Simulation summary

r2SCAN meta-GGA run on gallium zinc oxide (amorphous, 5 Ga per 1 Zn), Ga atom (bonded to 4 O; 3.88 Å from the defect) at an O vacancy holding one H (charge +1; as H on metal; the missing O was bonded to 3 Ga and 1 Zn; nearest metals Ga at 1.7 Å, Ga at 2.1 Å, Ga at 2.3 Å, Zn at 2.8 Å and Ga at 3.5 Å) (remark: not checked against measurements; a learned potential made the glass; without the cell's charged background, about 0.2 eV higher per unit of positive charge; with the core hole its sign may differ) finished: initial-state Ga 1s core-level shift (CLS) from the mean Ga binding energy in the defect-free film = 0.28 eV, initial-state chemical shift of the Ga 1s XPS binding energy from the same atom's defect-free value = 0.09 eV